Computed values

Calculations on OsPS (space group P21/c, no. 14) with r²SCAN yield a bulk modulus B of 192 GPa. Experiment gives CoPS (pyrite-type derivative, tetragonal) a band gap of 0.4 eV (298 K). Calculations on CoPS (space group Pmn21, no. 31) with r²SCAN+rVV10 yield a calculated band gap E_g of 0.38 eV. With r²SCAN+U+V, we obtain for MoBr2Cl (space group Fddd, no. 70) (element: Mo) a mean Hubbard parameter U from r2SCAN linear-response calculations of 3.40 eV and an average metal–ligand intersite Hubbard V from linear response (r2SCAN) of 0.21 eV. Calculations on strontium magnesium phosphide (Sr2MgP2) (space group P21/c, no. 14) with HSE06 yield a calculated band gap E_g of 2.23 eV. With r²SCAN, we obtain for scandium niobium oxide (ScNbO4) (space group P-421m, no. 113) a net spin moment of 0.00 Bohr magnetons per atom. Calculations on MgZnGeSe4 (space group I-4) with r²SCAN with spin-orbit coupling yield a spin-orbit split-off energy Δ_SO (r2SCAN) of 0.378 eV, a valence-band-edge spin splitting calculated with r²SCAN of 23 meV, a r2SCAN-calculated Rashba SOC parameter α of the VB edge of 0.28 eV Å, a proportion of spin along one axis at the top of the valence band (r2SCAN meta-GGA) of 50 % and an overall uniaxial spin fraction at the valence band maximum in r²SCAN of 50 %. With r²SCAN, we obtain for half-Heusler CoHfSb a net spin moment of 0.00 Bohr magnetons per atom. Calculations on AcSCl (space group Pnma, no. 62) with HSE06 yield a calculated smallest direct gap of 4.32 eV.